DFT results

Formula	System	Method	Remark	²⁷Al Fermi contact coupling A_iso [MHz]	²⁷Al dipolar hyperfine coupling b (A∥ = a_iso + 2b) [MHz]
α-aluminium oxide	N–N defect pair (N_O–N_O), charge -1, spin 1/2, about C1 symmetry, nucleus: Al with 5 O at 1.86 to 2.01 Å and 1 N at 1.87 Å, 1.87 Å from the atom with the most spin	PBEsol on HSE06 geometries	the isotropic part lacks core polarization	-14.4	1.11
aluminum nitride (AlN)	Al-on-N antisite defect (Al_N), charge +1, spin 3/2, about C3v symmetry, nucleus: Al with 4 N at 1.88 to 2.12 Å and 4 Al at 2.39 to 2.61 Å, 2.39 Å from the atom with the most spin	DD-PBE0 on HSE06 geometries	the isotropic part lacks core polarization	6.77	5.95